{"formula": "Co2Ru4Ni6Cu3", "sg": "C2/m", "case": "-1.5% uniaxial strain along [010]", "xc": "PBEsol+DMFT", "largest local d moment surviving at long times in the paramagnet [μ_B]": 0.464, "largest instantaneous d-shell magnetic moment [μ_B]": 1.552, "quasiparticle mass enhancement factor m*/m_b": 1.663}